First-principles data

Compound; Case; Theory; Remark; Result
anatase TiO2 with 1 Sc for Ti and 1 interstitial Li in 16 formula units; lowest arrangement found, stress-free, space group Pmm2; r2SCAN+rVV10; not checked against measurements; "⟨Sc–X⟩ bond length 2.056 angstrom; Sc-site ECoN 5.8; ⟨Ti–X⟩ bond length 1.948 angstrom; Ti-site ECoN 5.9; ⟨Li–X⟩ bond length 1.922 angstrom; Li-site ECoN 4.3"
Sc-substituted polar orthorhombic Hf0.25Zr0.75O2 with Sc on 6.25% of cation sites and 1.56% of the O sites vacant to compensate it; zero external stress, random alloy modelled by one Zr23Hf7Sc2O63 SQS; r2SCAN+rVV10; -; "mean interatomic distance from Sc to its bonded neighbors 2.137 angstrom; mean interatomic distance from Hf to its bonded neighbors 2.124 angstrom"